DFT results

Cl_O in a-InGaZnO4 (cooling rate 270 K/ps), O site, defect-free cell: d(O–Ga) = 1.87 Å, d(O–Zn) = 2.03, 2.05 Å, d(O–In) = 2.26 Å
functional: HISS
remark: a learned potential made the glass; not checked against measurements; one site in one model; one of its charges may have a lower form; includes a lasting rearrangement of the glass
transition level (+1/-1) below E_c: -0.07 eV